DFT results

- NW (space group P63mc): PW91 density of electronic states g(E) within roughly 0.2 eV on either side of the Fermi level 0.671 states/eV per atom, ⟨vF⟩ 3.992 10⁵ m/s
- BiMg (space group P-6m2), (0001) plane strained biaxially by +1%: PET-OMAD-S (machine-learned potential) volume per atom 27.0 A^3/atom
- InMg (space group P4/mmm), (110) plane strained biaxially by +1%: PBE (remark: without LO-TO splitting) ω_max(Γ) 182 1/cm
- Li3NbS4 (space group P-43m): BLYP GH 6.16 GPa, aggregate Young's modulus Y (VRH) 15.33 GPa, C11 27.09 GPa, C12 1.44 GPa, C44 3.59 GPa
- tetragonal MgO6Sr2W, +1% strain along [001], no Poisson relaxation: SevenNet-l3i5 (machine-learned potential) total energy per atom referenced to zero strain 0.829 meV/atom, uniaxial stress σ (positive in tension) 2.015 GPa
- AsB4NSb2 (space group R3m): PBE (remark: doubtful: it includes the strain energy of another functional's geometry) formation enthalpy 0.59 eV per atom
- BaCu3Ga4 (space group P4/mmm), (001) plane strained biaxially by +1%: PBE strain component in the direction normal to (001) -0.913 %
- In4PBi3 (space group Amm2), +1% uniaxial strain along [010], other dimensions held: LDA average nearest-neighbor distance ⟨dNN⟩ 2.870 Å, d_min(P–first shell) 2.680 Å, longest P–X distance (X = first-shell neighbor) 2.959 Å
- MgB2ZrO6 (space group R-3), -0.75% biaxial strain in the (0001) plane: PET-OMat-S (machine-learned potential) volume per atom 10.1 A^3/atom
- MoNbSi6Ti (space group P2), (001) plane strained biaxially by +0.75%: PBEsol volume per atom 14.0 A^3/atom
- AsKPb (space group P63/mmc): MACE-MPA-0 (machine-learned potential) volume per atom 35.8 A^3/atom
- Cd2SeTe (space group R-3m): rev-vdW-DF2 volume per atom 25.6 A^3/atom